ZnO, vacancy on the Zn sublattice paired with a Cu substitutional on Zn, charge -2, spin 1/2, about Cs symmetry, nucleus: Zn with 4 O at 1.88 to 2.01 Å, 3.16 Å from the atom with the most spin, mean of 2 alike by hybrid DFT (HSE06) -> zinc-67 nuclear quadrupole coupling constant (NQCC) -16.6 MHz, electric field gradient asymmetry parameter 0.29, atomic spin population (Voronoi partitioning) 0.002 electrons, s contribution to the site's PAW-sphere spin magnetisation -0.001 electrons, l = 1 component of the spin population in the atom's PAW sphere -0.001 electrons, integrated d spin density inside the atomic PAW sphere 0.002 electrons